DFT results

We ran DFT-HSE06 on Mo incorporated on the Zr sublattice (Mo_{Zr}) in m-ZrO₂ (charge +1, spin 1/2, about C1 symmetry, nucleus: Mo with 7 O at 1.88 to 2.31 Å, part of the defect and with the most spin) (remark: transition-metal guests' couplings missed their lab check; the orbital term is left out, and may be large) and found that its smallest-magnitude principal value of the ⁹⁵Mo hyperfine tensor is 15.6 MHz, its intermediate-magnitude principal value of the ⁹⁵Mo hyperfine tensor is 102 MHz, its largest-magnitude principal value of the ⁹⁵Mo hyperfine tensor is 140 MHz and its core spin-polarisation contribution to A_iso(⁹⁵Mo) is 19.5 MHz.